* zinc blende ZnS (F-43m), ε_[110] = +1%, uniaxial: GGA-PBEsol CBM effective mass 0.17 m0 [experimental value: unstrained ZnS (zincblende, F-43m): electron mass = 0.34 m_e (average mass at zone centre)]
* AlIn2ScN4 (Cmmm): LDA CBM effective mass 0.25 m0
* LiInO2 (I41/amd), -1% biaxial strain in the (001) plane: WC CBM effective mass 0.28 m0
* Rb4I3F (Pm-3m): LDA CBM effective mass 0.35 m0
* fluorite-type strontium difluoride: WC CBM effective mass 0.51 m0
* Al2InP2As (I-4m2): LDA (remark: doubtful) CBM effective mass 0.33 m0
* Cs2AgSbCl6 double perovskite (Fm-3m), +3.6% biaxial strain in the (111) plane: WC CBM effective mass 0.36 m0
* ordered Mg0.5Zn0.5O (P-6m2): GGA-PBEsol CBM effective mass 0.24 m0
* Rb4ClF3 (Pm-3m): r²SCAN CBM effective mass 0.48 m0
* CuNa2KO2 (I4mm): GGA-PBEsol CBM effective mass 0.73 m0
* AlGa2P2Sb (I-4m2), cell parameters taken from Ga2AlP2As: r²SCAN CBM effective mass 0.19 m0
* diindium trisulfide (R-3c): rSCAN CBM effective mass 0.11 m0